Computed values

compound & symmetry & case & functional & remark & result \\
\hline
bare Ru(0001) surface & - & reaction Ru(EtCp)(NC4H4) → C11H12NRu* + H* (by C-H scission; Ru(EtCp)(NC4H4) = (ethylcyclopentadienyl)(pyrrolyl)ruthenium) at a full inhibitor layer of butanethiol (bound by BuSH → C4H9S* + ½ H2; 5.7 per nm²), less one molecule per cell,, 1.57 nm² cell & rev-vdW-DF2//r2SCAN+rVV10 & not checked against measurements; an unconfirmed saddle & ETS − E(separated reactants) 0.89 eV; transition-state energy relative to the adsorbed state 1.46 eV; increase in TS energy caused by the inhibitor, relative to the uninhibited surface, each at its best site 3.96 eV \\
ZnInGaO4 & R3m & P on O's site, ordered model, (3 Ga + 1 Zn)-coordinated O site, charge +1, P relaxed off the site, no free-carrier scattering, 1e20 defects/cm³ & HSE06 (partly with r2SCAN force constants) + T-matrix and Boltzmann transport & the same calculation in r2SCAN missed its lab check on dopants that give free carriers; the defect's scattering is probably a little low; the real, disordered material conducts heat much less well & average phonon-defect scattering rate at 0.5 THz due to force-constant changes only 0.047 ns⁻¹; average phonon-defect scattering rate at 1 THz due to force-constant changes only 0.95 ns⁻¹; average phonon-defect scattering rate at 1.5 THz due to force-constant changes only 7.7 ns⁻¹; average phonon-defect scattering rate at 2 THz due to force-constant changes only 57 ns⁻¹; average phonon-defect scattering rate at 3 THz due to force-constant changes only 76 ns⁻¹; average phonon-defect scattering rate at 4 THz due to force-constant changes only 120 ns⁻¹ \\
Br⁻ formation via the gas-phase ion-pair process CdBr + e → Br⁻ + Cd⁺ + e & - & - & CCSD(T)//ωB97X-D3(BJ) & not checked against measurements & 0 K thermochemical limit for the reaction 7.07 eV \\
antipolar Pbca phase of Hf0.25Zr0.75O2 with 6.25% Ce substitution on the cation sublattice & - & stress-free, one quasi-random Zr23Hf7Ce2O64 cell & PBEsol & not checked against measurements & energy relative to the polar orthorhombic Pca2_1 phase -8.8 meV per formula unit \\
the gas-phase reaction WOCl4(thf) → WOCl4 + THF & - & thf: tetrahydrofuran & a collision-limit estimate on ωB97M-V//PBE0-D3(BJ) & not checked against measurements & upper limit of log10 k∞ (k∞ in s⁻¹) at 200 °C 9.4; upper limit of log10 k∞ (k∞ in s⁻¹) at 300 °C 11.0; upper limit of log10 k∞ (k∞ in s⁻¹) at 400 °C 12.1 \\
gaseous diethoxy(methyl)silane (SiHMe(OEt)2) & - & C atom (bonded to 2 H, O and C; one of 2 alike), isolated molecule & r2SCAN ΔSCF on r2SCAN+rVV10 geometries & - & carbon 1s ionisation energy referred to the vacuum level and calibrated against one measured line 292.15 eV; C 1s chemical shift referenced to the carbon atom bonded to 4 H in the free CH4 molecule 1.31 eV; initial-state component of the C 1s binding energy shift with respect to C coordinated by 4 H atoms in gaseous CH4 1.99 eV; electronic relaxation part of the carbon 1s XPS shift, referenced to C attached to 4 H in CH4 vapour -0.68 eV \\
wurtzite GaN & P63mc & B on Ga's site next to a vacancy of Ga, charge -3, C1 symmetry & r²SCAN & the defect has a further local mode, which wasn't calculated; further local modes may be missing & d_min(B–N) at the defect 1.510 Å; net spin magnetic moment 0 μB \\
a-SiO2 slab with 4.1 surface OH per nm² & - & reaction O-H* + InCp → O-In* + CpH (InCp = (cyclopentadienyl)indium), 1.45 nm² cell, gas at 10 Pa & transition-state theory on ωB97M-V//r2SCAN+rVV10 & r2SCAN+rVV10 missed its lab check on sticking probabilities; one patch of a glass that a learned potential made; the adsorbed and transition states count from slightly different forms of the surface; the slab has a lower form & Arrhenius activation energy Ea with the adsorbed state as initial state, T = 250 °C 0.90 eV; log10 k_fwd (k_fwd in s⁻¹, adsorbed reactant) at 250 °C 4.2 \\